Computed values

(001)-oriented Mn1 P1 Rh1 surface [Pnma, #62], film 3.5 angstroms in thickness by DFT-PBEsol => density of states within about 0.2 eV of the Fermi level 0.613 states/eV per atom, spin polarisation near the Fermi level -9.88 %, largest spin moment on one atom 3.675 μB
Al4 Co2 Ta1 Ti1 [Pmm2, #25], V_Ta⁰, 32-atom host supercell by DFT-HSE06 => density of states within about 0.4 eV of the Fermi level 0.295 states/eV per atom
Cd2 S1 Se4 Zn3 [R3m, #160], V_Zn⁰ (site 1 of 3), 30-atom host supercell, chemical potentials taken from the elemental phases by BEEF-vdW (remark: doubtful: it includes the strain energy of another functional's geometry) => formation energy 3.0 eV
B1 Mg1 Rh3 [Amm2, #38], B_i⁰, 30-atom host supercell, chemical potentials taken from the elemental phases by DFT-r2SCAN => formation energy -0.1 eV
Sb2 Sc1 Y1 [R-3m, #166], Sn_Sb, on 1 of 14 sublattice sites by DFT-PBEsol => substitution energy 1.2 eV
Zr5Ti3Co2Ag6 [I4mm] by EAM (force field) => volume 18 Å³/atom
Pd8Te, (110) film, about 12 Å thick, with Cu for the outermost Pd by HISS (remark: doubtful: this k-mesh is coarse for a metal) => work function 4.1 eV
Ge1 Si7 [C2/m, #12], P_Ge, on 1 of 6 sublattice sites by MS1 (remark: doubtful: it includes the strain energy of another functional's geometry) => substitution energy 0.5 eV
Cu1 Ga5 O8 [F-43m, #216], N_O (next to 4 Ga), on 1 of 16 sublattice sites by HISS => density of states within about 0.4 eV of the Fermi level 0.001 states/eV per atom, net spin moment of the cell 1 μB, largest spin moment on one atom 0.819 μB
Ta2W3S8Se2 [P1], Sb substituting for Ta (site 2 of 2), 1 in 4 by DFT-r2SCAN (remark: doubtful: the average over energy may be far from the value at the Fermi level itself, and can even change the other way) => density of states within about 0.4 eV of the Fermi level 0.241 states/eV per atom
(100)-oriented Ni3 Sb1 Sn2 surface [Cmcm, #63], film 11.8 angstroms in thickness by DFT-r2SCAN => work function 4.6 eV
MgCdTe2 [R3m], (11-20) surface, 4.6 Å film by DFT (LDA) => electron affinity 3.3 eV
(100)-oriented Ca1 Ga1 Pt2 Si1 surface [P4/nmm, #129], film 4.1 angstroms in thickness by r²SCAN+D3(BJ)-ATM (remark: doubtful) => density of states within about 0.2 eV of the Fermi level 0.493 states/eV per atom
(11-20)-oriented Mg1 Mn1 O6 Sc2 surface [R-3, #148], film 10.5 angstroms in thickness by r²SCAN+rVV10 => net magnetic moment 0.3 μB/atom
In2Ga4PAs5 [P3m1], Ge substituting for In (next to 1 As and 3 P), 1 in 8 by DSH (remark: doubtful) => net spin moment of the cell 0.000 μB, largest spin moment on one atom 0.000 μB
Cd2 Si1 [Fm-3m, #225] by DFT-r2SCAN => density of states within about 0.4 eV of the Fermi level 0.201 states/eV per atom
AgC4N3 [Ima2], Cl substituting for Ag, 1 in 4 by HSE06+D3 => calculated widest gap near the Fermi level 3.431 eV, calculated gap between filled and empty levels 3.431 eV
Ba3NiRu2Ir3Sb2As4 [P1] by DFT-HSE06 => density of states within about 0.4 eV of the Fermi level 0.444 states/eV per atom
Nb4V3MoCr16 [P-43m] by DFT-PBEsol => formation energy 0.0 eV/atom
(010)-oriented Pb5 Se7 Sn2 surface [C2/m, #12], film 13.4 angstroms in thickness by MS0 => electron affinity 3.6 eV
zircon (ZrSiO4), vanadium on the Zr site, on 1 of 8 sublattice sites by DFT-HSE06 => calculated widest gap near the Fermi level 3.551 eV, calculated gap between filled and empty levels 3.551 eV, net spin moment of the cell 1 μB, largest spin moment on one atom 0.963 μB; vs observed: undoped ZrSiO4 (body-centred tetragonal, I41/amd): band gap = 6.5 eV (approximate experimental value)
Cr3Si-type Mo3Pt, Nb_Mo, on 1 of 24 sublattice sites by DFT-r2SCAN => substitution energy -0.6 eV
Mo1 O2 [Fm-3m, #225], P_O, on 1 of 32 sublattice sites by PBEsol+DMFT => largest lasting moment of a d shell in the paramagnet 1.845 μB, largest instantaneous moment of a d shell 2.182 μB
H3 Nb2 Se6 Ta1 [Cm, #8] by r²SCAN+D3(BJ) => volume 17 Å³/atom